zinc-blende YN, neutral N self-interstitial (N_i), 32-atom cell, Y-rich growth conditions
functional: GGA-PBE
formation energy: 4.8 eV

HfZr2TiN4 (#10), neutral Ti-on-Hf antisite (Ti_Hf), 32-atom cell, chemical potentials of the pure elements
functional: r²SCAN
remark: doubtful
formation energy: 0.1 eV

HfSnS4 (#164), neutral Hf-site vacancy (V_Hf), 24-atom cell, chemical potentials of the pure elements
functional: rev-vdW-DF2
formation energy: 9.1 eV

CoPd (#166), neutral Pd-on-Co antisite (Pd_Co), 32-atom cell, Pd-rich growth conditions
functional: PET-OMat-S (machine-learned potential)
formation energy: -0.1 eV

WSiC2 (#156), neutral Si-on-W antisite (Si_W) (site 1 of 2), 32-atom cell, chemical potentials of the pure elements
functional: rSCAN
remark: doubtful: it includes the strain energy of another functional's geometry
formation energy: -0.4 eV

In2Ga2AlP5 (#8), neutral Ga-on-P antisite (Ga_P) (next to 2 Al, 1 Ga and 1 In), 30-atom cell, chemical potentials of the pure elements
functional: MACE-MPA-0 (machine-learned potential)
formation energy: 1.6 eV

Sc3Al2N5 (#12), neutral Al-on-Sc antisite (Al_Sc) (site 1 of 2), 30-atom cell, chemical potentials of the pure elements
functional: GGA-PBE
remark: doubtful: it includes the strain energy of another functional's geometry
formation energy: 1.5 eV

TeSe5 (P1), neutral Se-on-Te antisite, 30-atom cell, Te-rich
functional: GGA-PBE
formation energy: 0.0 eV

HfTe2, neutral Hf-site vacancy (V_Hf) in a sheet, 36-atom cell, Te-rich growth conditions
functional: GGA-PBEsol
formation energy: 2.1 eV

TaNbW2C4 (P3m1), neutral W vacancy (site 1 of 2), 32-atom cell, from the pure elements
functional: GGA-PBEsol
formation energy: 1.7 eV

HfWS2Se2 (P3m1), neutral Se vacancy (next to 3 Hf), 24-atom cell, from the pure elements
functional: rVV10
formation energy: 1.9 eV

Ta3TiC4 (#47), neutral Ta-site vacancy (V_Ta) (site 1 of 2), 32-atom cell, chemical potentials of the pure elements
functional: PET-OMat-S (machine-learned potential)
formation energy: 4.3 eV

InGaPAs (#160), neutral H interstitial (H_i), biaxially strained by -0.75% in the (0001) plane (ordered-cell indices), supercell of 28 atoms, chemical potentials of the pure elements
functional: PBE+D3(BJ)
remark: doubtful: it includes the strain energy of another functional's geometry
formation energy: 1.5 eV

Pt3NiAl4 (R3), neutral Al vacancy (next to 6 Al, 2 Ni and 5 Pt), under -0.5% of biaxial strain in the (0001) plane ({111} on the underlying cubic axes), 32-atom cell, from the pure elements
functional: MACE-MPA-0 (machine-learned potential)
formation energy: 2.3 eV

wurtzite GaN (P63mc), neutral Ga vacancy, 36-atom cell, Ga-rich
functional: GGA-PBE
remark: doubtful
formation energy: 7.0 eV

Nb2C (Pnma), neutral C vacancy, 24-atom cell, C-rich
functional: MACE-MPA-0 (machine-learned potential)
formation energy: 2.3 eV

Ga2AsBi (#160), neutral Ga self-interstitial (Ga_i), 28-atom cell, chemical potentials of the pure elements
functional: r²SCAN
remark: doubtful: it includes the strain energy of another functional's geometry
formation energy: 2.1 eV

Al3PAs2 (#156), neutral As-site vacancy (V_As) (site 2 of 2), 54-atom cell, chemical potentials of the pure elements
functional: r²SCAN
remark: doubtful: it includes the strain energy of another functional's geometry
formation energy: 4.6 eV

MoW2N3 (#155), neutral N-site vacancy (V_N), 24-atom cell, chemical potentials of the pure elements
functional: r²SCAN
formation energy: 0.0 eV

CdZnO2 (R3m), neutral O vacancy (next to 3 Cd and 1 Zn), 28-atom cell, from the pure elements
functional: SevenNet-0+D3(BJ) (machine-learned potential)
formation energy: 2.5 eV

TiNbCo4 (#216), neutral Ti-site vacancy (V_Ti), 24-atom cell, chemical potentials of the pure elements
functional: MACE-MPA-0 (machine-learned potential)
formation energy: 2.8 eV

BN (#36), neutral N-site vacancy (V_N), (11-20) biaxial strain ε = +1%, 32-atom cell, N-rich limit
functional: GGA-PBEsol
formation energy: 8.1 eV

WMo3S4Se4 (Pm), neutral Se vacancy (site 4 of 4), 24-atom cell, from the pure elements
functional: MACE-MPA-0 (machine-learned potential)
remark: doubtful: it includes the strain energy of another functional's geometry
formation energy: 2.1 eV

NaAlSi (#129), neutral O interstitial (O_i), 24-atom cell, chemical potentials of the pure elements
functional: rSCAN
remark: doubtful: it includes the strain energy of another functional's geometry
formation energy: -3.6 eV

PbSb4Te7 (#164), neutral Sb-site vacancy (V_Sb) (site 2 of 2), 36-atom cell, chemical potentials of the pure elements
functional: PET-OMAD-S (machine-learned potential)
remark: doubtful: it includes the strain energy of another functional's geometry
formation energy: 1.5 eV

CsGaS2-mC16 (C2/c), neutral Ga vacancy, 32-atom cell, from the pure elements
functional: PET-OMat-S+D3(BJ) (machine-learned potential)
formation energy: 3.9 eV

HfTaCN (R3m), neutral N vacancy, 28-atom cell, from the pure elements
functional: GGA-PBEsol
formation energy: 2.6 eV

YSc2InN4 (#25), neutral Sc-on-Y antisite (Sc_Y), biaxially strained by +2% in the (001) plane (ordered-cell indices), supercell of 32 atoms, chemical potentials of the pure elements
functional: AM05
formation energy: -0.3 eV

PtPBr (#156), neutral Pt-on-Br antisite (Pt_Br), 27-atom cell, chemical potentials of the pure elements
functional: rev-vdW-DF2
formation energy: 2.1 eV

Ti2InN MAX phase, neutral In-on-Ti antisite (In_Ti), 32-atom cell, chemical potentials of the pure elements
functional: SevenNet-l3i5 (machine-learned potential)
formation energy: 2.8 eV

InGaSe2 (#160), neutral H interstitial (H_i), 28-atom cell, chemical potentials of the pure elements
functional: PET-OMat-S+D3(BJ) (machine-learned potential)
formation energy: 0.7 eV

stannite-type Cu2ZnSnS4, neutral Cu-site vacancy (V_Cu), 32-atom cell, chemical potentials of the pure elements
functional: PET-OMat-S+D3(BJ) (machine-learned potential)
formation energy: 0.6 eV